First-principles data

Task: estimate the r2SCAN's bands fitted to HSE06's (with spin-orbit coupling) result for SnS (Pnma).
Answer: bandgap of the input band structure (HSE06 with SOC) 0.91 eV

Task: estimate the r2SCAN's bands fitted to HSE06's (with spin-orbit coupling) result for CaMgGe2O6 (C2/c).
Answer: bandgap of the input band structure (HSE06 with SOC) 5.17 eV

Q: What does r2SCAN's bands fitted to HSE06's (with spin-orbit coupling) give for Mg(OH)F (Pnma)?
A: The bandgap of the input band structure (HSE06 with SOC) is 6.99 eV.

Q: What does r2SCAN's bands fitted to HSE06's (with spin-orbit coupling) give for ordered GaSe0.75S0.25 (P63mc, #186)?
A: The bandgap of the input band structure (HSE06 with SOC) is 1.95 eV.

Q: What does r2SCAN's bands fitted to HSE06's (with spin-orbit coupling) give for Mg2ZnS3 (Cmc21) (temperature: 600, bands: hse06, carriers: electrons, doping: 19)?
A: The bandgap of the input band structure (HSE06 with SOC) is 4.22 eV.

Task: estimate the r2SCAN's bands fitted to HSE06's (with spin-orbit coupling) result for Sr3Al2As4 (C2/c, #15).
Answer: bandgap of the input band structure (HSE06 with SOC) 1.74 eV

Q: What does r2SCAN's bands fitted to HSE06's (with spin-orbit coupling) give for Cu2CdO4 (I41/a)?
A: The bandgap of the input band structure (HSE06 with SOC) is 1.73 eV.

Task: estimate the r2SCAN's bands fitted to HSE06's (with spin-orbit coupling) result for SiBrCl2 (C2/m, #12).
Answer: bandgap of the input band structure (HSE06 with SOC) 5.89 eV

Task: estimate the r2SCAN's bands fitted to HSE06's (with spin-orbit coupling) result for HgCd4Se5 (R3m).
Answer: bandgap of the input band structure (HSE06 with SOC) 0.91 eV

Task: estimate the r2SCAN's bands fitted to HSE06's (with spin-orbit coupling) result for RbBiS2 (R-3m, #166).
Answer: bandgap of the input band structure (HSE06 with SOC) 1.49 eV

Task: estimate the r2SCAN's bands fitted to HSE06's (with spin-orbit coupling) result for Na2PtC2 (P-3m1, #164).
Answer: bandgap of the input band structure (HSE06 with SOC) 0.62 eV

Task: estimate the r2SCAN's bands fitted to HSE06's (with spin-orbit coupling) result for Ga2Te2S (Cc, #9).
Answer: bandgap of the input band structure (HSE06 with SOC) 2.15 eV

Q: What does r2SCAN's bands fitted to HSE06's (with spin-orbit coupling) give for MgZn3Se4 (I-42m)?
A: The bandgap of the input band structure (HSE06 with SOC) is 2.56 eV.

Q: What does r2SCAN's bands fitted to HSE06's (with spin-orbit coupling) give for zinc-blende CdTe (F-43m)?
A: The bandgap of the input band structure (HSE06 with SOC) is 1.40 eV.

Q: What does r2SCAN's bands fitted to HSE06's (with spin-orbit coupling) give for MgCdZn2Te4 (I-4, #82) (temperature: 300, bands: hse06, carriers: electrons, doping: 19)?
A: The bandgap of the input band structure (HSE06 with SOC) is 2.04 eV.

Q: What does r2SCAN's bands fitted to HSE06's (with spin-orbit coupling) give for ordered Cd0.2Zn0.8Se (I-4m2, #119)?
A: The bandgap of the input band structure (HSE06 with SOC) is 2.04 eV.

Task: estimate the r2SCAN's bands fitted to HSE06's (with spin-orbit coupling) result for BeZnSn2As4 (I-4).
Answer: bandgap of the input band structure (HSE06 with SOC) 1.10 eV

Q: What does r2SCAN's bands fitted to HSE06's (with spin-orbit coupling) give for Sc2MoO6 (P321, #150) (temperature: 900, bands: hse06, carriers: electrons, doping: 19)?
A: The bandgap of the input band structure (HSE06 with SOC) is 3.65 eV.

Task: estimate the r2SCAN's bands fitted to HSE06's (with spin-orbit coupling) result for chalcopyrite CuGaS2.
Answer: bandgap of the input band structure (HSE06 with SOC) 2.20 eV

Q: What does r2SCAN's bands fitted to HSE06's (with spin-orbit coupling) give for Sc2SeS2 (Immm, #71)?
A: The bandgap of the input band structure (HSE06 with SOC) is 2.09 eV.

Q: What does r2SCAN's bands fitted to HSE06's (with spin-orbit coupling) give for chalcopyrite ZnSiAs2?
A: The bandgap of the input band structure (HSE06 with SOC) is 1.72 eV.

Task: estimate the r2SCAN's bands fitted to HSE06's (with spin-orbit coupling) result for Hg2ZnTe2S (Cmc21, #36).
Answer: bandgap of the input band structure (HSE06 with SOC) 0.64 eV

Q: What does r2SCAN's bands fitted to HSE06's (with spin-orbit coupling) give for 10H-SiC (P3m1, #156)?
A: The bandgap of the input band structure (HSE06 with SOC) is 2.90 eV.

Task: estimate the r2SCAN's bands fitted to HSE06's (with spin-orbit coupling) result for Rb4P2Se9 (C2/c).
Answer: bandgap of the input band structure (HSE06 with SOC) 2.37 eV

Task: estimate the r2SCAN's bands fitted to HSE06's (with spin-orbit coupling) result for BiInSe3 (P21/m, #11).
Answer: bandgap of the input band structure (HSE06 with SOC) 1.00 eV

Q: What does r2SCAN's bands fitted to HSE06's (with spin-orbit coupling) give for K2ZnSe2 (Ibam)?
A: The bandgap of the input band structure (HSE06 with SOC) is 3.18 eV.

Task: estimate the r2SCAN's bands fitted to HSE06's (with spin-orbit coupling) result for MgBeGe2As4 (I-4, #82) (temperature: 900, bands: hse06, carriers: electrons, doping: 19).
Answer: bandgap of the input band structure (HSE06 with SOC) 1.16 eV

Task: estimate the r2SCAN's bands fitted to HSE06's (with spin-orbit coupling) result for ScSb3Te6 (R-3m, #166).
Answer: bandgap of the input band structure (HSE06 with SOC) 0.87 eV

Q: What does r2SCAN's bands fitted to HSE06's (with spin-orbit coupling) give for Bi2OS2 (P4/nmm, #129) (temperature: 900, bands: hse06, carriers: holes, doping: 19)?
A: The bandgap of the input band structure (HSE06 with SOC) is 0.58 eV.

Q: What does r2SCAN's bands fitted to HSE06's (with spin-orbit coupling) give for Ca2ZnP2 (Cmc21, #36)?
A: The bandgap of the input band structure (HSE06 with SOC) is 1.68 eV.

Q: What does r2SCAN's bands fitted to HSE06's (with spin-orbit coupling) give for Cu2In2TeS3 (C2)?
A: The bandgap of the input band structure (HSE06 with SOC) is 1.12 eV.

Q: What does r2SCAN's bands fitted to HSE06's (with spin-orbit coupling) give for HgZn2Te3 (Imm2) (temperature: 600, bands: hse06, carriers: holes, doping: 19)?
A: The bandgap of the input band structure (HSE06 with SOC) is 1.04 eV.